Computed values

Hf3As4 (I-43d) by DFT-PBEsol → density of electronic states g(E) within roughly 0.4 eV on either side of the Fermi level 0.204 states/eV per atom
Sr3Hf3Al16 (C2/m) by DFT-PBE → density of electronic states g(E) within roughly 0.4 eV on either side of the Fermi level 0.410 states/eV per atom
MoReSn2Se8 (P3m1) by DFT-PBE → density of electronic states g(E) within roughly 0.4 eV on either side of the Fermi level 0.408 states/eV per atom
CoNi4Si10 (R-3m), +2.4% (0001) biaxial strain by DFT (LDA) → density of electronic states g(E) within roughly 0.4 eV on either side of the Fermi level 0.249 states/eV per atom, half-trace of the in-plane stress tensor (compression negative) 7.595 GPa
In8MoSSe6 (P3m1) by r2SCAN+rVV10 → density of electronic states g(E) within roughly 0.4 eV on either side of the Fermi level 0.227 states/eV per atom
Bi7AsSe4 (P3m1), +1.5% [1-100]/[0001] shear strain by r2SCAN+rVV10 → density of electronic states g(E) within roughly 0.4 eV on either side of the Fermi level 0.365 states/eV per atom
TaNbC2 (C2/m), C2/m order by DFT-PBEsol → density of electronic states g(E) within roughly 0.4 eV on either side of the Fermi level 0.333 states/eV per atom, polycrystalline shear modulus in the Voigt-Reuss-Hill approximation 223.1 GPa, VRH-averaged elastic modulus E 547.0 GPa, highest Γ-point phonon frequency of the simulation cell 677.4 cm⁻¹, energy difference ΔE with respect to the Cm ordered configuration -0.141 meV/atom
Ag10Cu2Sn3Sb (Pm), +0.8% [010] uniaxial strain by DFT-PBE → density of electronic states g(E) within roughly 0.4 eV on either side of the Fermi level 0.264 states/eV per atom
IrCo4Al7 (Pmmm), +1% (001) biaxial strain by vdW-DF → density of electronic states g(E) within roughly 0.4 eV on either side of the Fermi level 0.631 states/eV per atom
delta-MoN (P63mc), +2.4% uniaxial strain along [0001] by DFT-PBE → density of electronic states g(E) within roughly 0.4 eV on either side of the Fermi level 0.429 states/eV per atom
Hf3Ta2Se8Te2 (P3m1), 0.5 GPa by DFT-PBE → density of electronic states g(E) within roughly 0.4 eV on either side of the Fermi level 0.370 states/eV per atom
ordered ReMoS0.5Se3.5 (P3m1) by DFT (LDA) → density of electronic states g(E) within roughly 0.4 eV on either side of the Fermi level 0.457 states/eV per atom